Computed values

Task: estimate the PBE result for BaSrIn2As2 (No. 6) (remark: doubtful: it includes the strain energy of another functional's geometry).
Answer: energy of formation -0.69 eV per atom

Q: What does PBE give for Rb2Ge2Cl3I3 (No. 47)?
A: The energy of formation is -1.10 eV per atom.

Q: What does PBE+U give for AgCuCoF6 (No. 102)?
A: The energy of formation is -1.85 eV per atom.

Task: estimate the MACE-MPA-0 (machine-learned potential) result for PbMg4Se5 (No. 44).
Answer: energy of formation -1.07 eV per atom

Task: estimate the RPBE result for SrPbTi2O6 (No. 123).
Answer: energy of formation -2.67 eV per atom

Task: estimate the MACE-MPA-0 (machine-learned potential) result for Y2AgO4 (No. 139).
Answer: energy of formation -2.59 eV per atom

Q: What does SevenNet-0 (machine-learned potential) give for MgSiN2 (No. 187)?
A: The energy of formation is -0.51 eV per atom.

Task: estimate the PBE+D3(BJ) result for PbSnO2 (No. 119).
Answer: energy of formation -1.25 eV per atom